Computed values

formula; symmetry; functional; long-wavelength limit of the optical refractive index n∞; high-frequency dielectric constant; n(589 nm); optical birefringence (λ → ∞); refractive-index anisotropy at 589 nm; E_onset (direct absorption, α = 1/μm) [eV]
orthorhombic IrKTeO₆; Imma; r²SCAN shifted to the HSE06 gap; 2.58; 6.66; 3.06; 0.877; 2.191; 1.60